| Crystal | Space group | System | Method | Remark | Calculated minimum vertical band gap [eV] |
|---|---|---|---|---|---|
| Al<sub>2</sub>CS | #160 | - | PBE+D3 | - | 1.839 |
| Si2GeSn | P-4m2 | +1.5% biaxial strain in the (001) plane, other dimensions held | HSE06 hybrid DFT | - | 0.666 |
| SnSiO<sub>3</sub> | #8 | - | PBE+D3(BJ) | doubtful: the gap is so narrow that the bands may be crossed or inverted | 0.217 |
| GeSi<sub>2</sub>N<sub>4</sub> | #6 | uniaxial strain ε = +1% along [010] | HSE06+D3(BJ) | - | 5.470 |